aqueous-phase reaction between H2O2 and Ge(OH)3(GeH3) forming H2O and Ge(OH)3(OGeH3), 1 M in pure H2O, no dissociation, no explicit solvent waters / PBE0-D3(BJ)/SMD//B3LYP-D4 (remark: checked against only a few measurements) / Gibbs free energy change for the reaction at 25 °C -348.6 kJ/mol
aqueous-phase reaction between H2O2 and GeH2(OH)(GeH3) forming H2O and GeH2(OH)(OGeH3), 1 M in pure H2O, no dissociation, no explicit solvent waters / ωB97M-V/SMD//B3LYP-D4 (remark: checked against only a few measurements) / Gibbs free energy change for the reaction at 25 °C -370.8 kJ/mol / electronic reaction energy ΔE -385.3 kJ/mol
SiF2(OSiH3)2(aq) + H2SO4(aq) → SiF2(OSiH3)(OS(O)2(OH))(aq) + SiH3(OH)(aq), 1 M in pure H2O, no dissociation, no explicit solvent waters / r2SCAN-D4/SMD//B3LYP-D4 (remark: checked against only a few measurements) / Gibbs free energy change for the reaction at 25 °C 41.6 kJ/mol
solution reaction H2O + Si(OH)3(NHSi(OH)3) → Si(OH)3(NH2) + Si(OH)4 (solvent: water), 1 M in pure H2O, no dissociation, no explicit solvent waters / ωB97M-V/C-PCM//B3LYP-D4 (remark: checked against only a few measurements) / Gibbs free energy change for the reaction at 25 °C -44.0 kJ/mol